Computed values

Q: What does TASK on r²SCAN geometries give for GaP (F-43m) with S on 1.56% of the P sites (3.9×10²⁰ cm⁻³) (periodic array of neutral dopants, at the undoped r2SCAN lattice, no spin-orbit coupling) (remark: the same calculation in HSE06 missed its lab check)?
A: The computed ΔEg on doping (host-like band edges) is -0.012 eV.

Q: What does TASK on r²SCAN geometries give for Si3Ge (P-4m2) containing 1.5×10²¹ Tl atoms/cm³ in place of 12.5% of the Ge atoms (ordered alloy, neutral dopants in a periodic supercell, undoped r2SCAN lattice parameters, without SOC) (remark: the same calculation in HSE06 missed its lab check)?
A: The computed ΔEg on doping (host-like band edges) is -0.320 eV.

Q: What does LAK on r²SCAN geometries give for GaAs (F-43m) with P on 3.12% of the As sites (6.9×10²⁰ cm⁻³) (periodic array of neutral dopants, at the undoped r2SCAN lattice, no spin-orbit coupling) (remark: the same calculation in HSE06 missed its lab check)?
A: The computed ΔEg on doping (host-like band edges) is 0.010 eV.

Q: What does TASK on r²SCAN geometries give for In-site-doped InSb (F-43m) with 2.3×10²⁰ Be atoms per cm³ (1.56% of that sublattice) (periodic dopant array, charge state q = 0, cell fixed to the undoped r2SCAN+rVV10 lattice, no SOC) (remark: the same calculation in HSE06 missed its lab check)?
A: The computed ΔEg on doping (host-like band edges) is 0.015 eV.

Task: estimate the r2SCAN result for Mg-doped BAs (F-43m, 3.12% of B sites substituted, 1.1×10²¹ cm⁻³) (neutral dopants arranged periodically, fixed undoped r2SCAN cell, without spin-orbit interaction) (remark: the same calculation in HSE06 missed its lab check).
Answer: computed ΔEg on doping (host-like band edges) -0.178 eV

Q: What does TASK on r²SCAN geometries give for Sb-site-doped InSb (F-43m) with 4.5×10²⁰ Ge atoms per cm³ (3.12% of that sublattice) (periodic dopant array, charge state q = 0, cell fixed to the undoped r2SCAN+rVV10 lattice, no SOC) (remark: the same calculation in HSE06 missed its lab check)?
A: The computed ΔEg on doping (host-like band edges) is -0.032 eV.

Task: estimate the LAK on r²SCAN+rVV10 geometries result for HfS2 (P-3m1) with 4.17% of the Hf sites occupied by Re (6.2×10²⁰ cm⁻³) (periodically doped bulk layered solid, neutral dopants, cell held at the pristine r2SCAN+rVV10 size and shape, no spin-orbit interaction) (remark: not checked against measurements; other states lie between the host-like edges).
Answer: computed ΔEg on doping (host-like band edges) -0.013 eV

Task: estimate the LAK on r²SCAN geometries result for Si-site-doped SiGe (F-43m) with 7.3×10²⁰ Be atoms per cm³ (3.12% of that sublattice) (ordered alloy, neutral dopants in a periodic supercell, undoped r2SCAN lattice parameters, without SOC) (remark: the same calculation in HSE06 missed its lab check).
Answer: computed ΔEg on doping (host-like band edges) -0.097 eV

Q: What does TASK on r²SCAN+rVV10 geometries give for Zr-substituted 2H-WS2 (P63/mmc, 4.17% of W replaced, N_Zr = 7.7×10²⁰ cm⁻³) (periodically doped bulk layered solid, neutral dopants, cell held at the pristine r2SCAN+rVV10 size and shape, no spin-orbit interaction) (remark: not checked against measurements; its carriers just fill a band of the ordered array, and might be free in a random alloy)?
A: The computed ΔEg on doping (host-like band edges) is -0.117 eV.

Task: estimate the LAK on r²SCAN geometries result for In2O3 (Ia-3) with Se on 3.12% of the In sites (9.5×10²⁰ cm⁻³) (periodic array of neutral dopants, site beside 6 O, at the undoped r2SCAN lattice, site symmetry 1, no spin-orbit coupling) (remark: the same calculation in HSE06 missed its lab check; another form is close in energy, and other methods may prefer it).
Answer: computed ΔEg on doping (host-like band edges) 0.190 eV

Task: estimate the TASK on r²SCAN geometries result for heavily Pb-doped Si3Ge (P-4m2) with 3.12% substitution on the Ge sublattice (3.8×10²⁰ cm⁻³) (ordered alloy, neutral dopants in a periodic supercell, undoped r2SCAN lattice parameters, without SOC) (remark: the same calculation in HSE06 missed its lab check).
Answer: computed ΔEg on doping (host-like band edges) -0.065 eV

Task: estimate the r²SCAN on r²SCAN+rVV10 geometries result for Sb-substituted 2H-MoTe2 (P63/mmc, 2.08% of Te replaced, N_Sb = 5.4×10²⁰ cm⁻³) (periodically doped bulk layered solid, neutral dopants, cell held at the pristine r2SCAN+rVV10 size and shape, no spin-orbit interaction) (remark: the same calculation in HSE06 missed its lab check).
Answer: computed ΔEg on doping (host-like band edges) -0.053 eV

Task: estimate the TASK on r²SCAN geometries result for heavily Bi-doped Si3Ge (P-4m2) with 1.56% substitution on the Ge sublattice (1.9×10²⁰ cm⁻³) (ordered alloy, neutral dopants in a periodic supercell, undoped r2SCAN lattice parameters, without SOC) (remark: the same calculation in HSE06 missed its lab check).
Answer: computed ΔEg on doping (host-like band edges) -0.081 eV

Q: What does LAK on r²SCAN geometries give for cubic SiC (3C, F-43m) with 3.12% of the silicon atoms replaced by selenium (1.5×10²¹ cm⁻³) (periodically repeated neutral impurity with -43m point symmetry, at the pure host's r2SCAN lattice constants, SOC not included) (remark: the same calculation in HSE06 missed its lab check; another form is close in energy, and other methods may prefer it)?
A: The computed ΔEg on doping (host-like band edges) is -0.135 eV.

Task: estimate the r²SCAN on r²SCAN+rVV10 geometries result for 2H-WS2 (P63/mmc) with Se on 2.08% of the S sites (7.7×10²⁰ cm⁻³) (bulk layered crystal, periodic array of neutral dopants, at the undoped r2SCAN+rVV10 lattice, no spin-orbit coupling) (remark: the same calculation in HSE06 missed its lab check).
Answer: computed ΔEg on doping (host-like band edges) -0.008 eV

Q: What does r2SCAN give for InAlP2 (P-4m2) with Si on 6.25% of the P sites (1.4×10²¹ cm⁻³) (ordered alloy, periodic array of neutral dopants, at the undoped r2SCAN lattice, no spin-orbit coupling) (remark: the same calculation in HSE06 missed its lab check)?
A: The computed ΔEg on doping (host-like band edges) is -0.228 eV.

Q: What does TASK on r²SCAN geometries give for Fd-3m diamond doped to a level of 5.5×10²¹/cm³ by replacing 3.12% of its C with Ge (neutral dopants arranged periodically, fixed undoped r2SCAN cell, without spin-orbit interaction) (remark: the same calculation in HSE06 missed its lab check)?
A: The computed ΔEg on doping (host-like band edges) is -0.329 eV.

Q: What does HSE06 on r²SCAN geometries give for MgZnO2, Pmc2₁ phase, with 12.5% of Mg replaced by In (2.6 × 10^21 cm^-3) (ordered alloy, neutral dopants in a periodic supercell, undoped r2SCAN lattice parameters, without SOC) (remark: this method missed its lab check)?
A: The computed ΔEg on doping (host-like band edges) is -0.677 eV.

Q: What does HSE06 on r²SCAN geometries give for MgZnO2, Pmc2₁ phase, with 6.25% of Zn replaced by Nb (1.3 × 10^21 cm^-3) (ordered alloy, neutral dopants in a periodic supercell, undoped r2SCAN lattice parameters, without SOC) (remark: this method missed its lab check)?
A: The computed ΔEg on doping (host-like band edges) is -0.105 eV.

Task: estimate the LAK on r²SCAN geometries result for boron-doped P6₃mc ZnO with 1.39% substitution on the zinc sublattice (5.9×10²⁰ dopant atoms/cm³) (neutral dopants arranged periodically, fixed undoped r2SCAN cell, without spin-orbit interaction) (remark: the same calculation in HSE06 missed its lab check).
Answer: computed ΔEg on doping (host-like band edges) -0.016 eV

Task: estimate the LAK on r²SCAN geometries result for Zn2SnO4 (P4122) with Ce on 6.25% of the Zn sites (1.5×10²¹ cm⁻³) (periodic array of neutral dopants, site beside 4 O, at the undoped r2SCAN lattice, site symmetry 2, no spin-orbit coupling) (remark: the same calculation in HSE06 missed its lab check).
Answer: computed ΔEg on doping (host-like band edges) 0.161 eV

Task: estimate the TASK on r²SCAN geometries result for Zn2SnO4 (P4122) with Zr on 12.5% of the Sn sites (1.5×10²¹ cm⁻³) (periodic array of neutral dopants, at the undoped r2SCAN lattice, no spin-orbit coupling) (remark: the same calculation in HSE06 missed its lab check).
Answer: computed ΔEg on doping (host-like band edges) 0.189 eV

Q: What does r2SCAN give for Te-site-doped ZnTe (F-43m) with 5.6×10²⁰ As atoms per cm³ (3.12% of that sublattice) (periodic dopant array, charge state q = 0, cell fixed to the undoped r2SCAN+rVV10 lattice, no SOC) (remark: the same calculation in HSE06 missed its lab check)?
A: The computed ΔEg on doping (host-like band edges) is -0.056 eV.

Q: What does HSE06 on r²SCAN geometries give for Sb-doped rutile GeO2 (P42/mnm) with 4.17% of the Ge sites substituted (1.5×10²¹ cm⁻³) (neutral dopants arranged periodically, fixed undoped r2SCAN cell, without spin-orbit interaction) (remark: this method missed its lab check)?
A: The computed ΔEg on doping (host-like band edges) is -0.193 eV.

Q: What does r2SCAN give for Sb-site-doped AlSb (F-43m) with 2.7×10²⁰ Si atoms per cm³ (1.56% of that sublattice) (periodic dopant array, charge state q = 0, cell fixed to the undoped r2SCAN+rVV10 lattice, no SOC) (remark: the same calculation in HSE06 missed its lab check)?
A: The computed ΔEg on doping (host-like band edges) is -0.019 eV.

Q: What does HSE06 on r²SCAN geometries give for cubic SiC (3C, F-43m) doped with 7.6×10²⁰ cm⁻³ Pb (1.56% of the Si sites) (neutral dopants arranged periodically, fixed undoped r2SCAN cell, without spin-orbit interaction) (remark: this method missed its lab check)?
A: The computed ΔEg on doping (host-like band edges) is -0.016 eV.

Q: What does HSE06 on r²SCAN geometries give for InSb (F-43m) with Se on 6.25% of the Sb sites (9.0×10²⁰ cm⁻³) (periodic array of neutral dopants, at the undoped r2SCAN+rVV10 lattice, no spin-orbit coupling) (remark: this method missed its lab check)?
A: The computed ΔEg on doping (host-like band edges) is -0.199 eV.

Q: What does r2SCAN give for InGaZnO4 (R3m) with V on 11.1% of the In sites (1.4×10²¹ cm⁻³) (crystal with Ga and Zn in separate layers, periodic array of neutral dopants, at the undoped r2SCAN lattice, site symmetry m, no spin-orbit coupling) (remark: not checked against measurements; another form is close in energy, and other methods may prefer it; the relaxation didn't fully converge; other states lie between the host-like edges)?
A: The computed ΔEg on doping (host-like band edges) is 0.112 eV.

Task: estimate the r2SCAN result for InGaZnO4 (R3m) doped with tantalum to 7.7×10²⁰ atoms/cm³ (6.25% of the zinc sites) (host crystal with unmixed Ga and Zn layers at its undoped r2SCAN lattice constants, regularly spaced neutral dopants on sites with mirror symmetry only, without spin-orbit effects) (remark: the same calculation in HSE06 missed its lab check).
Answer: computed ΔEg on doping (host-like band edges) -0.007 eV